Calculated properties

Si$_{36}$N$_{22}$C$_{28}$H$_{54}$ model of a-SiCN:H at 39 at% H, reaction Si-N + NH3 → Si-NH2 + H-N of one molecule with one Si-N bond, at one 1.72 Å bond picked as typical, with the attacked Si bonded to 2 N and 2 C, and the leaving N to 3 Si at angles of 113° and 121° to the bond, with the molecule beside it, before it reacts by r²SCAN+rVV10 (remark: the glass is a bond-switching model) -> Si(attacked)–N(leaving) distance 1.73 Å, distance of the molecule's nitrogen atom from the attacked silicon atom 4.88 Å, interatomic distance between the reacting molecule's N and the migrating H 1.02 Å, distance between the leaving-group nitrogen and the transferring hydrogen 4.29 Å